DFT results

When BaO7Si2Zn2 [Cmcm] (+4.5% shear strain between [100] and [001]) is calculated with LDA, the hole mass (harmonic mean over directions) is 2.561 m_e.
We ran vdW-DF-cx on vanadium selenide (V2Se5) [Pmmn] (remark: doubtful: the gap is so narrow that the bands may be inverted) and found that its hole mass (harmonic mean over directions) is 0.765 m_e.
When CdHfO3 [R-3] (on the lattice of CaHfO3) is calculated with PBEsol (remark: doubtful), the hole mass (harmonic mean over directions) is 1.899 m_e.
We ran PBEsol on Au2BiK4P [Amm2] (-1% uniaxial strain along [100]) (remark: doubtful) and found that its hole mass (harmonic mean over directions) is 1.184 m_e.